HSE06 ΔSCF on r²SCAN+rVV10 geometries gives a C atom (in C8H17Cu2N2; bonded to 3 H and C; C-C 1.51 Å) of the adsorbed product of the step O-H* + [Cu(iPr-amd)]2 → O-Cu2(iPr-amd)* + HiPr-amd (iPr-amd = N,N'-diisopropylacetamidinato) on hydroxyl-terminated α-Al₂O₃(0001) at a bridging OH coverage of 15.3 nm⁻² (adsorbate coverage of 0.73 per nm²) (remark: its lab check passed, but had no case like this; the product may have lower forms) a C 1s core-level binding energy (CLBE, from the surface's pre-adsorption vacuum level, aligned to one measured peak) of 289.95 eV. r²SCAN ΔSCF on r²SCAN+rVV10 geometries predicts that a C atom (in C5HF6O2; bonded to 3 F and C; C-F 1.33 to 1.37 Å, C-C 1.54 Å) of reacted hexafluoroacetylacetone (enol) (split into C5HF6O2 (on In) and H (on O)) on bixbyite-phase In₂O₃(111) after hydroxylation, with 3.4 OH/nm² in bridging positions (adsorbate coverage of 0.56 per nm²) (remark: its lab check passed, but had no case like this; other products may be lower; less sure, as electrons probably drifted into a level that the hole pulls down) has a C 1s core-level binding energy (CLBE, from the surface's pre-adsorption vacuum level, aligned to one measured peak) of 297.03 eV. r²SCAN ΔSCF on r²SCAN+rVV10 geometries gives a C atom (in a molecule with no bond to the surface; bonded to 3 H and N; one of 8 alike) of intact adsorbed Zr(NMe2)4 on β-Si3N4(0001) with 6.0 NH2 and 6.0 NH per nm² (coverage 0.67 per nm²) (remark: its lab check passed, but had no case like this) a C 1s core-level binding energy (CLBE, from the surface's pre-adsorption vacuum level, aligned to one measured peak) of 289.89 eV. PBEsol ΔSCF on r²SCAN+rVV10 geometries gives a C atom (in C12H30N4W; bonded to 3 H and N; one of 4 alike) of reacted W(NtBu)2(NMe2)2 (split into C10H24N3W (on N and Ta) and C2H6N (on Ta)) on bare, distorted (100) surface of cubic TaN (adsorbate coverage of 0.65 per nm²) (remark: its lab check passed, but had no case like this; the thin slab distorts; the surface is metastable, as it has a lower form; the slab is probably too thin, so it may be 0.4 eV off; other products may be lower) a binding energy of the C 1s photoemission line (zero at the Fermi level, calibrated using one measured line) of 285.73 eV. HSE06 ΔSCF on r²SCAN+rVV10 geometries gives a C atom (in a molecule with no bond to the surface; bonded to 4 C) of intact adsorbed dicobalt hexacarbonyl tert-butylacetylene on silanol-terminated SiO₂ (α-cristobalite, (101) face) with 4.9 single ≡Si–OH sites per nm² (adsorbate coverage of 0.61 per nm²) (remark: its lab check passed, but had no case like this) a C 1s core-level binding energy (CLBE, from the surface's pre-adsorption vacuum level, aligned to one measured peak) of 290.72 eV. r²SCAN ΔSCF on r²SCAN+rVV10 geometries gives a C atom (bonded to 2 H, C and Zn) of intact adsorbed ZnEt2 on bare monoclinic ZrO2(-111) (coverage 0.75 per nm²) (remark: its lab check passed, but had no case like this) a C 1s core-level binding energy (CLBE, from the surface's pre-adsorption vacuum level, aligned to one measured peak) of 288.70 eV. PBEsol ΔSCF on r²SCAN+rVV10 geometries gives a C atom (bonded to 3 H and N; one of 2 alike) of intact adsorbed HNMe2 on bare anatase TiO2(101) (coverage 0.86 per nm²) a C 1s core-level binding energy (CLBE, from the surface's pre-adsorption vacuum level, aligned to one measured peak) of 291.28 eV. PBEsol ΔSCF on r²SCAN+rVV10 geometries predicts that a C atom (bonded to 3 F and C; one of 2 alike) of intact adsorbed hexafluoroacetylacetone (enol) on bare Al(111) surface (adsorbate coverage of 0.91 per nm²) (remark: its lab check passed, but had no case like this) has a binding energy of the C 1s photoemission line (zero at the Fermi level, calibrated using one measured line) of 291.85 eV. PBEsol ΔSCF on r²SCAN+rVV10 geometries gives a C atom (in C6H5CoO; bonded to O and Co, and to Cu of the surface) of the adsorbed product of the step CoCp(CO)2 → Co(C5H5)(CO)* + CO* on bare Cu(111) (coverage 1.14 per nm²) (remark: its lab check passed, but had no case like this; not fully relaxed in its magnetic state; the product may have lower forms) a binding energy of the C 1s photoemission line (zero at the Fermi level, calibrated using one measured line) of 285.82 eV. RPBE ΔSCF on r²SCAN+rVV10 geometries predicts that a C atom (in C2H6N; bonded to 3 H and N; one of 2 alike) of reacted Sn(NMe2)4 (split into C6H18N3Sn (on Ni and Si) and C2H6N (on Si)) on bare Pnma-NiSi(010) (shortest cell edge along b) (adsorbate coverage of 0.44 per nm²) (remark: its lab check passed, but had no case like this; the thin slab distorts; the surface is metastable, as it has a lower form; other products may be lower) has a binding energy of the C 1s photoemission line (zero at the Fermi level, calibrated using one measured line) of 285.33 eV. HSE06 ΔSCF on r²SCAN+rVV10 geometries gives a C atom (in C5H12CuSi; bonded to 3 H and Si; one of 3 alike) of the adsorbed product of the step O-H* + Cu(hfac)(vtms) → O-Cu(vtms)* + Hhfac (vtms = vinyltrimethylsilane) on hydroxyl-covered monoclinic HfO₂(1̄11) with OH densities of 2.3 nm⁻² (terminal) and 2.3 nm⁻² (bridging) (adsorbate coverage of 0.76 per nm²) (remark: its lab check passed, but had no case like this; the product may have lower forms) a C 1s core-level binding energy (CLBE, from the surface's pre-adsorption vacuum level, aligned to one measured peak) of 289.51 eV. RPBE ΔSCF on r²SCAN+rVV10 geometries predicts that a C atom (bonded to 3 H and B, and to Ti of the surface; one of 2 alike) of intact adsorbed BMe3 on bare, unpassivated (001) surface of the C54 polymorph of TiSi₂ (adsorbate coverage of 0.64 per nm²) (remark: its lab check passed, but had no case like this; the thin slab distorts; the surface is metastable, as it has a lower form; a bond of the surface opens) has a binding energy of the C 1s photoemission line (zero at the Fermi level, calibrated using one measured line) of 284.30 eV.